Calculations on V2Te3 [C2/m] with r2SCAN+rVV10 shifted to the HSE06 gap yield a RI at 589 nm (along b) of 3.92, a refractive index at 48° from [001] at a wavelength of 589 nm of 3.67 and a refractive index at 589 nm for light polarized at 14° to a of 3.69.
Calculations on monoclinic Rb₂Co(SeO₄)₂·6H₂O [#14] with r2SCAN+U shifted to the HSE06 gap yield an index of refraction at 589 nm approximately perpendicular to the bc-plane of 1.57, a RI at 589 nm (along b) of 1.58 and a refractive index at 4° from [001] at a wavelength of 589 nm of 1.58.
Calculations on hexagonal ordered W₀.₇₅Mo₀.₂₅Te₀.₅Se₁.₅ [#187] with r2SCAN+rVV10 shifted to the HSE06 gap yield a refractive index perpendicular to the c axis at 589 nm of 4.47 and a nc(589 nm) of 3.46.
Calculations on RbCoZnH6 [P312] with r2SCAN shifted to the HSE06 gap yield a refractive index perpendicular to the c axis at 589 nm of 1.97 and a nc(589 nm) of 1.79.
Calculations on orthorhombic LiCuSbO₄ [#74] with r2SCAN shifted to the HSE06 gap yield a refractive index at 589 nm for light polarized along a of 1.94, a RI at 589 nm (along b) of 1.97 and a nc(589 nm) of 1.89.
Calculations on AsN4S4F5 [P21/m] with r2SCAN+rVV10 shifted to the HSE06 gap yield a refractive index at 19° from [001] at a wavelength of 589 nm of 1.71, a RI at 589 nm (along b) of 2.35 and a refractive index at 589 nm for light polarized at 38° to a of 2.61.
Calculations on monoclinic C₁₇H₁₁N₃O₃ [#4] with r2SCAN+rVV10 shifted to the HSE06 gap yield a refractive index at 589 nm for light polarized at 21° to a of 1.66, a RI at 589 nm (along b) of 2.10 and a refractive index at 16° from [001] at a wavelength of 589 nm of 2.55.
Calculations on Na3Mg2SbS6 [C2/m] with r2SCAN shifted to the HSE06 gap yield an index of refraction at 589 nm for light polarized perpendicular to the ab-plane of 2.37, a RI at 589 nm (along b) of 2.62 and a refractive index at 589 nm for light polarized along a of 2.62.
Calculations on orthorhombic MnUO₄ (manganese uranate) [#74] with r2SCAN+U shifted to the HSE06 gap yield a refractive index at 589 nm for light polarized along a of 2.55, a RI at 589 nm (along b) of 2.73 and a nc(589 nm) of 2.86.
Experimentally, Ca2FeAlO5 (Ima2) has a refractive index of 1.98 and a refractive index of 2.01 (brownmillerite). Calculations on brownmillerite tetracalcium aluminoferrite with r2SCAN+U shifted to the HSE06 gap yield a refractive index at 589 nm for light polarized along a of 1.88, a RI at 589 nm (along b) of 2.00 and a nc(589 nm) of 1.98.
Calculations on monoclinic Sr₂LaNbO₆ [#12] with r2SCAN shifted to the HSE06 gap yield a RI at 589 nm (along b) of 2.05, a refractive index at 589 nm for light polarized at 14° to a of 2.06 and a refractive index at 48° from [001] at a wavelength of 589 nm of 2.08.
With r2SCAN shifted to the HSE06 gap, we obtain for monoclinic ordered AgGaTe₀.₅S₁.₅ [#5] a refractive index at 589 nm for light polarized at 16° to a of 2.81, a RI at 589 nm (along b) of 2.92 and a refractive index at 44° from [001] at a wavelength of 589 nm of 2.93.
Calculations on hexagonal Ba₅Re₃O₁₅(NO₃) [#185] with r2SCAN shifted to the HSE06 gap yield a refractive index perpendicular to the c axis at 589 nm of 2.06 and a nc(589 nm) of 1.95.
With r2SCAN shifted to the HSE06 gap, we obtain for monoclinic CuMo₂SbO₈ [#15] a refractive index at 24° from [001] at a wavelength of 589 nm of 2.21, a RI at 589 nm (along b) of 2.88 and a refractive index at 589 nm for light polarized at 34° to a of 3.40.
Calculations on rhombohedral Cs₄KTl₃Br₈ [#166] with r2SCAN+rVV10 shifted to the HSE06 gap yield a refractive index perpendicular to the c axis at 589 nm of 1.86 and a nc(589 nm) of 1.84.
With r2SCAN+rVV10 shifted to the HSE06 gap, we obtain for triclinic C₁₀H₉O₃N₂Cl·H₂O [#1] a refractive index at 22° from [001] at a wavelength of 589 nm of 1.53, a refractive index at 589 nm for light polarized at 39° to b of 1.87 and a refractive index at 589 nm for light polarized at 32° to a of 2.20.
With r2SCAN shifted to the HSE06 gap, we obtain for orthorhombic ScNbNi₂Sn₂ [#31] a refractive index at 589 nm for light polarized along a of 5.66, a RI at 589 nm (along b) of 4.53 and a nc(589 nm) of 5.67.
With r2SCAN+rVV10 shifted to the HSE06 gap, we obtain for orthorhombic CsSCN (cesium thiocyanate) [#62] a refractive index at 589 nm for light polarized along a of 1.94, a RI at 589 nm (along b) of 1.64 and a nc(589 nm) of 1.87.
With r2SCAN shifted to the HSE06 gap, we obtain for NaGd2F7 [R-3m] a refractive index perpendicular to the c axis at 589 nm of 1.46 and a nc(589 nm) of 1.49.
With r2SCAN+rVV10 shifted to the HSE06 gap, we obtain for triclinic C₁₇H₁₃FO₄S [#2] a refractive index at 589 nm for light polarized at 19° to a of 1.61, a refractive index at 589 nm for light polarized at 33° to b of 1.96 and a refractive index at 27° from [001] at a wavelength of 589 nm of 2.46.
With r2SCAN shifted to the HSE06 gap, we obtain for tetragonal K₂AuO₂ [#139] a refractive index perpendicular to the c axis at 589 nm of 1.38 and a nc(589 nm) of 2.28.
With r2SCAN+rVV10 shifted to the HSE06 gap, we obtain for trigonal RbTlPbBr₆ [#149] a refractive index perpendicular to the c axis at 589 nm of 2.09 and a nc(589 nm) of 2.04.
Calculations on monoclinic NaTmGe₂O₆ [#15] with r2SCAN shifted to the HSE06 gap yield a refractive index at 3° from [001] at a wavelength of 589 nm of 1.73, a RI at 589 nm (along b) of 1.73 and an index of refraction at 589 nm approximately perpendicular to the bc-plane of 1.75.
Calculations on rhombohedral TlBiSe₂ (thallium bismuth selenide) [#166] with r2SCAN+rVV10 shifted to the HSE06 gap yield a refractive index perpendicular to the c axis at 589 nm of 5.39 and a nc(589 nm) of 5.09.
With r2SCAN shifted to the HSE06 gap, we obtain for rhombohedral NaCeON [#166] a refractive index perpendicular to the c axis at 589 nm of 3.01 and a nc(589 nm) of 2.76.
Calculations on MgV2O4 [I41/a] with r2SCAN+U shifted to the HSE06 gap yield a refractive index perpendicular to the c axis at 589 nm of 2.13 and a nc(589 nm) of 2.28.
Calculations on orthorhombic ZnMn₁₁O₁₆ [#21] with r2SCAN+U shifted to the HSE06 gap yield a refractive index at 589 nm for light polarized along a of 2.38, a RI at 589 nm (along b) of 2.03 and a nc(589 nm) of 2.34.
With r2SCAN+rVV10 shifted to the HSE06 gap, we obtain for tetragonal CsK₂AgO₂ [#139] a refractive index perpendicular to the c axis at 589 nm of 1.89 and a nc(589 nm) of 2.11.
Calculations on rhombohedral YRhF₆ [#148] with r2SCAN shifted to the HSE06 gap yield a refractive index perpendicular to the c axis at 589 nm of 1.58 and a nc(589 nm) of 1.59.
Calculations on monoclinic GaSeBr₇ [#7] with r2SCAN+rVV10 shifted to the HSE06 gap yield a refractive index at 23° from [001] at a wavelength of 589 nm of 2.23, a RI at 589 nm (along b) of 2.36 and a refractive index at 589 nm for light polarized at 12° to a of 2.37.
With r2SCAN shifted to the HSE06 gap, we obtain for Ca2InTaO6 [C2/m] a RI at 589 nm (along b) of 2.00, a refractive index at 589 nm for light polarized at 8° to a of 2.01 and a n (λ = 589 nm, E nearly ⊥ ab) of 2.03.
Calculations on triclinic Cs₃CuHf₂Te₁₀ [#2] with r2SCAN+rVV10 shifted to the HSE06 gap yield a refractive index at 15° from [001] at a wavelength of 589 nm of 3.05, a refractive index at 589 nm for light polarized at 37° to b of 3.39 and a refractive index at 589 nm for light polarized at 50° to a of 4.52.